Compound, Symmetry, Case, Functional, Result, experimental value
(110)-oriented Sn3Si surface, "I-42d, #122", 5.6 Å thick film, LDA, electron work function 4.55 eV, -
2H-WS2, "P63/mmc, #194", "sheet, 1L", r²SCAN, conduction-band effective mass 0.32 m0, -
chalcopyrite CuInSe2, I-42d, "(110) surface, 8.2 Å film", HSEsol, EA 4.22 eV, "CuInSe2 (chalcopyrite, I-42d): electron affinity = 4.58 eV (300 K)"
VMo3S7Se, "Cm, #8", "neutral Se-on-S antisite defect (site 3 of 7), relative to the pure elements, supercell of 24 atoms", PBE+D3(BJ), E_form 0.54 eV, -
Al5InN6, "Cm, #8", "neutral Al vacancy defect (site 1 of 5), supercell of 36 atoms", GGA-PBEsol, cell spin magnetic moment 3.001 μB; largest atomic spin magnetic moment 0.407 μB, -
ZnCd4S3Se2, "R3m, #160", -, GGA-PBEsol, lattice parameter along the a axis 4.119 Å; unit-cell parameter c 50.99 Å, -
NiCoB2, "C2/m, #12", -, GGA-PBEsol, lattice parameter along the a axis 7.216 Å; b lattice parameter 2.865 Å; unit-cell parameter c 5.966 Å; density 7.500 g cm⁻³; mean distance to the closest neighbouring atom 1.931 Å; interaxial angle β in the conventional cell 90.11 deg, -
ThO2, "Fm-3m, #225", "substitutional F on the O site, 1 out of 16", r²SCAN, cell spin magnetic moment 1 μB; largest atomic spin magnetic moment 0.044 μB, -